Computed values

RPBE on rescaled r2SCAN geometries gives the F–vacancy complex in W (wolfram) [Im-3m] (F adjacent to 5 W) (remark: not checked against measurements) an interstitial F–vacancy binding energy without zero-point correction (positive = attractive) of 4.05 eV and an Eb(F–vacancy) for interstitial F (positive = bound, incl. r²SCAN ZPE) of 4.11 eV.